## BeS (space group Imm2)
r2SCAN meta-GGA results
energy of formation: -1.14 eV/atom
observed: BeS (zincblende, F-43m): formation enthalpy = -56 kcal/mol (298.15 K, solution calorimetry)

## As4CoFeMn4 (space group I222)
r2SCAN meta-GGA results
energy of formation: -0.21 eV/atom

## Bi5Ga4O11 (space group Pmc21)
r2SCAN+rVV10 results
energy of formation: -1.52 eV/atom

## AuO4ScSr2 (space group I4/mcm)
r2SCAN meta-GGA results
energy of formation: -2.73 eV/atom

## AsTe2 (space group P-3m1)
r2SCAN+D4 results
energy of formation: 0.09 eV/atom

## Pt8Si5Zn3 (space group Pm)
r2SCAN meta-GGA results
energy of formation: -0.66 eV/atom

## CaCo2O4 (space group P21/m)
r2SCAN meta-GGA results
energy of formation: -1.94 eV/atom

## Cs2Cd3SnSe6 (space group C2/c)
r2SCAN+rVV10 results
energy of formation: -0.93 eV/atom

## Cu2FeO4Rh (space group P2/m)
r2SCAN+U results
energy of formation: -1.07 eV/atom

## Cd2In3AlGe2P8 (space group P-4)
HSE06 hybrid DFT results
energy of formation: -0.29 eV/atom

## HfN4Sc3 (space group Pm-3m)
DFT (PBEsol) results
energy of formation: -2.10 eV/atom

## AgAlGaKO4 (space group P21)
r2SCAN+rVV10 results
energy of formation: -2.08 eV/atom